First-principles data

With HSE06, we obtain for the (100) face of mullite-type Bi2Ga4O9 (top layer Bi, then GaO, from the bulk band edges) an electron affinity χ of 1.74 eV.
With HSE06, we obtain for the (11-20) face of rhombohedral CdGaAsS [R3m, rhombohedral] (top layer CdGaAsS, then CdGaAsS, from the bulk band edges) an electron affinity χ of 4.28 eV.
With HSE06, we obtain for the (001) face of monoclinic K2Mn3S4 [P2/c, monoclinic] (top layer half a plane of K, then Mn, from the bulk band edges) an electron affinity χ of 2.44 eV.
With HSE06, we obtain for the (100) face of orthorhombic La2CrN4 [Pnma, orthorhombic] (top layer La, then 2 N, N, Cr and LaN, from the bulk band edges) an electron affinity χ of 2.15 eV.
Calculations on the (11-20) face of rhombohedral CuGeO3 [R-3, rhombohedral] (top layer O, then O and Ge, from the bulk band edges) with HSE06 yield an electron affinity χ of 4.39 eV.
With HSE06, we obtain for the (10-2) surface of K2Co(CO3)2·4H2O [P21/c] (ending in H over K, from the bulk band edges) an electron affinity χ of 0.47 eV.
Calculations on the (21-31) face of rhombohedral Y6ZrO12 [R-3, rhombohedral] (top layer 3 O, then O, from the bulk band edges) with r2SCAN yield an electron affinity χ of 5.46 eV.
Calculations on the (110) face of monoclinic CdAl4O7 [C2/c, monoclinic] (top layer O, then Al, from the bulk band edges) with r2SCAN yield an electron affinity χ of 3.17 eV.
With r²SCAN+rVV10, we obtain for the (01-1) face of triclinic C10H18Cu2N4O10 [P-1, triclinic] (top layer H (out of H2O2), then O (out of NHO), H, half a plane of H, H, N, NH (out of NHO), Cu, HO2 (out of H2O2) and H, from the bulk band edges) an electron affinity χ of 3.33 eV.
With HSE06, we obtain for the (100) face of perovskite SrTaO2N [I4/mcm, tetragonal] (top layer O, then SrTaN, from the bulk band edges) an electron affinity χ of 3.32 eV.
With HSE06, we obtain for the (0001) face of trigonal Ba2H3I [P-3m1, trigonal] (top layer half a plane of I, then Ba, from the bulk band edges) an electron affinity χ of 2.43 eV.
Calculations on the (11-20) face of rhombohedral AlCr3VS8 [R3m, rhombohedral] (top layer half a plane of Cr2S4, then AlCrVS4, from the bulk band edges) with r2SCAN yield an electron affinity χ of 5.51 eV.
With HSE06, we obtain for the (001) surface of In3GaSb4 [I-42m] (ending in half a plane of In over 2 Sb, from the bulk band edges) an electron affinity χ of 4.09 eV.
With HSE06, we obtain for the (100) face of monoclinic Ag2ZnF5 [Cc, monoclinic] (top layer half a plane of F, then Ag, from the bulk band edges) an electron affinity χ of 7.20 eV.
With r2SCAN, we obtain for the (110) face of monoclinic CuAlTeS [Cc, monoclinic] (top layer Cu, then Te and Cu, from the bulk band edges) an electron affinity χ of 3.14 eV.
With HSE06, we obtain for the (010) face of orthorhombic SrCu4S3 [Cmcm, orthorhombic] (top layer Sr, then 2 S, from the bulk band edges) an electron affinity χ of 2.83 eV.